Simulation summary

* bare Ru(0001), surface Ru atom (bonded to 9 Ru, and to C of the adsorbate; 0.1 Å above the adsorbate-free surface's top heavy atom) beside the adsorbed product of the step Me* → CH2* + H* (earlier: Me is adsorbed alone), coverage 0.99 per nm²: r2SCAN+rVV10 (remark: the product may have lower forms) shortest Ru–Ru bond length 2.61 Å, d_max(Ru–Ru) 2.80 Å, length of the Ru-C bond to the adsorbed species 2.06 Å